Calculated properties

When Nb2VSe6 (P-1) is calculated with r²SCAN+rVV10, the formation energy is -0.93 eV per atom.
When CaMnNiP2 (I-4m2) is calculated with DFT-r2SCAN, the formation energy is -0.87 eV per atom.
When rhombohedral Nb3Mo3SnSi (R3, #146) is calculated with DFT-r2SCAN, the formation energy is -0.27 eV per atom.
When BaMgAuSn2 (I-4m2) is calculated with DFT-r2SCAN, the formation energy is -0.61 eV per atom.